Simulation summary

According to SG4, Zn₃Ga₂Se₆ (R3, No. 146) (-1% axial strain in the [0001] direction) has an energy relative to the unstrained cell of 0.735 meV/atom and a uniaxial stress, positive in tension of -0.942 GPa.

According to GAM, Mg₂SiO₄ (Fd3̄m, No. 227) (-1.5% axial strain in the [111] direction) has an energy relative to the unstrained cell of 2.393 meV/atom and a uniaxial stress, positive in tension of -4.803 GPa.

At the SCAN+rVV10 level, AlSb (P4₂/mnm, No. 136) (-1% axial strain in the [110] direction) shows an energy relative to the unstrained cell of 0.518 meV/atom and a uniaxial stress, positive in tension of -0.524 GPa.

At the PET-MAD-S 1.6 (machine-learned potential) level, La₇In (Fm3̄m, No. 225) (+1.5% axial strain in the [110] direction) (remark: doubtful: this method may have relaxed the cell to another structure than the given one) shows an energy relative to the unstrained cell of -2.932 meV/atom and a uniaxial stress, positive in tension of -0.698 GPa.

At the PET-MAD-S 1.6 (machine-learned potential) level, wurtzite GaN (P6₃mc, No. 186) (under +2.25% shear between [11̄00] and [112̄0]) shows an energy relative to the unstrained cell of 1.927 meV/atom and a shear stress of 2.456 GPa.

At the r2SCAN level, hexagonal ZnSe (+1% axial strain in the [11̄00] direction) shows an energy relative to the unstrained cell of 0.577 meV/atom and a uniaxial stress, positive in tension of 0.853 GPa.

According to mBEEF, Zn2SiO4 (I-42m) (+1% uniaxial strain along [001], other dimensions held) has an energy relative to the unstrained cell of 0.773 meV/atom and a uniaxial stress, positive in tension of 1.080 GPa.

According to PBEsol, tetragonal AgInSe₂ (+1.5% (110) biaxial strain, out-of-plane dimension fixed) has an energy relative to the unstrained cell of 4.446 meV/atom and a mean in-plane stress, positive in tension of 1.685 GPa.

According to r2SCAN+SOC, AcSBr (P4/nmm, No. 129) (-2.4% axial strain in the [001] direction) has an energy relative to the unstrained cell of 4.618 meV/atom and a uniaxial stress, positive in tension of -1.938 GPa.

According to MACE-MPA-0 (machine-learned potential), TiTaCr₄ (F4̄3m, No. 216) (-1% (110) biaxial strain) has an energy relative to the unstrained cell of 2.330 meV/atom and a mean in-plane stress, positive in tension of -2.737 GPa.

According to PET-OMAD-S (machine-learned potential), Ca₂Os₂Ge₂C (C2/m, No. 12) (under +1.2% shear between [010] and [001]) has an energy relative to the unstrained cell of 0.457 meV/atom and a shear stress of 0.656 GPa.

According to PET-MAD-S 1.6 (machine-learned potential), Pb₃CdS₂Se₂ (R3m, No. 160) (under +1.2% shear between [112̄0] and [11̄00]) has an energy relative to the unstrained cell of 0.156 meV/atom and a shear stress of 0.183 GPa.